{"compound": "a-InGaZnO4 cooled at a rate of 270 × 10¹² K/s", "system": "O atom (bonded to 2 In and 1 Zn; 2.92 Å from the defect) at interstitial H (charge +1; as a hydroxyl; nearest metals In at 2.7 Å, Zn at 2.8 Å, In at 2.8 Å, In at 3.1 Å and In at 3.1 Å)", "method": "DFT-r2SCAN", "remark": "not checked against measurements; a learned potential made the glass; includes a lasting rearrangement of the glass; without the cell's charged background, about 0.2 eV higher per unit of positive charge; with the core hole its sign may differ", "initial-state O 1s binding-energy shift (relative to its element's mean in the defect-free film) [eV]": -0.74, "initial-state O 1s binding-energy shift (relative to the same atom without the defect) [eV]": 0.08}
{"compound": "a-SiO2 with 4.1 surface OH sites per nm²", "system": "etch step (*O)2SiF2 + HF(g) + iPrOH(g) → (*O)SiF3 + *OH + CH3(CH(CH3)(OH))(g) (HF breaking the Si-O back bond, with iPrOH as the proton's relay; once the site has reacted with 1 HF), at the Si that starts bonded to F at 1.57, F at 1.58, O at 1.60 and O at 1.61 Å, whose 1.61 Å bond breaks, 1.45 nm² cell", "method": "HSE06-D3(BJ)//r2SCAN+rVV10 with a ωB97M-V cluster correction", "remark": "not checked against measurements; one patch of a glass that a learned potential made; one site of one small amorphous model; the surface is metastable, as it has a lower form", "co-adsorption energy of both molecules before reaction (negative if bound) [eV]": -1.45, "reaction energy (from the separated reactants to the separated products) [eV]": -0.58, "reaction energy (from the separated reactants to the adsorbed products, before desorption) [eV]": -1.27, "desorption energy of the gaseous product [eV]": 0.68}
{"compound": "CH3CH2I adsorbed on Ru(0001) precovered with 1.9 (EtCp) per nm²", "system": "1.59 nm² cell", "method": "optB88-vdW//rev-vdW-DF2", "remark": "the same calculation in rev-vdW-DF2 missed its lab check on clean surfaces; the clean surface's cell may differ in width", "change in adsorption energy from the clean surface (positive if weaker) [eV]": 0.12}